Calculated properties

Calculations on an O vacancy with added F near the interface of HfO2 on GaN(0001) (0.8 Å into the amorphous HfO2 from interface 1, the Ga face, (0001), of GaN against HfO2) with r²SCAN (remark: one site in one model; includes a wider rearrangement of the stack; a lower structure may be missing; not checked against measurements) yield an energy cost of removing the bound F as a free atom with the Fermi energy at the valence band edge Ev of GaN of 5.30 eV and a binding energy relative to an isolated F atom with the Fermi level at midgap of GaN (positive = bound) of 6.48 eV.